First-principles data

revPBE gives cadmium monosulfide [P6$_{3}$/mmc] a c$_{33}$ of 134.3 GPa and a c$_{44}$ of 7.69 GPa.